Simulation summary

oxygen vacancy near the a-HfO2/a-InGaZn4O7 interface, z = 5.1 Å into a-InGaZn4O7 (z = 0 at interface 2), bonding neighbors: 2 Ga, 2 Zn
functional: HSE06
remark: one site in one model; the defect moves or rebonds away from this site; this method missed its lab check
Fermi contact coupling of 69Ga at the atom carrying the most spin, charge state +1: 1117.8 MHz

extra H atom at an interstitial site near the amorphous Al2O3/amorphous InGa3Zn2O8 interface, z = 1.9 Å into a-Al2O3 (z = 0 at interface 1), nearest bonded atoms 1 O at q = +1 and 1 Ga at q = -1
functional: HSE06
remark: one site in one model; the H stays a proton, with its electrons on the stack's own atoms; this method missed its lab check
Fermi contact coupling of 69Ga at the atom carrying the most spin, charge state 0: 3837.2 MHz

an N vacancy near the interface of SiO2 on GaN(1-100), 3.4 Å into the GaN from interface 2, at a site bonded to 4 Ga
functional: HSE06
remark: one site in one model; this method missed its lab check
Fermi contact coupling of 69Ga at the atom carrying the most spin, charge state +2: 166.8 MHz

N vacancy close to the GaN(0001)/Al2O3 interface, 1.5 Å into the GaN from interface 1 (Ga-face (0001) GaN against Al2O3), site bonded to 4 Ga
functional: HSE06
remark: one site in one model; this method missed its lab check
Fermi contact coupling of 69Ga at the atom carrying the most spin, charge state -2: 1200.2 MHz

N vacancy close to the Al0.25Ga0.75N(0001)/Al2O3 interface, 6.1 Å into Al0.25Ga0.75N from interface 2, N-polarity (000-1) face of Al0.25Ga0.75N touching Al2O3, 1 bonds to Al and 3 to Ga
functional: HSE06
remark: one site in one model; this method missed its lab check
Fermi contact coupling of 69Ga at the atom carrying the most spin, charge state +2: 66.5 MHz

interstitial H near the interface of amorphous Al2O3 on β-Ga2O3(-201), 0.0 Å into the β-Ga2O3 from interface 2, bonded to 1 O at charge +1, bonded to 1 Ga at charge -1
functional: HSE06
remark: one site in one model; the H stays a proton, with its electrons on the stack's own atoms; this method missed its lab check
Fermi contact coupling of 69Ga at the atom carrying the most spin, charge state 0: 5132.7 MHz

V_O with 2 added H near the a-HfO2/a-InGa3Zn2O8 interface, a-InGa3Zn2O8 side of interface 1, d = 1.4 Å
functional: HSE06
remark: one site in one model; the passivant doesn't stay bonded at the defect; this method missed its lab check
Fermi contact coupling of 69Ga at the atom carrying the most spin, charge state +3: 2057.6 MHz